Calculated properties

- the reaction Ir(Me-amd)(CO)2* + H* → Ir(CO)2* + HMe-amd* on Ir(111), HMe-amd: N,N'-dimethylacetamidine, Me-amd: N,N'-dimethylacetamidinate: optB88-vdW//rev-vdW-DF2 (remark: the same calculation in rev-vdW-DF2 missed its lab check; DFT didn't follow the whole path) reaction barrier referenced to the separately adsorbed reactants 1.10 eV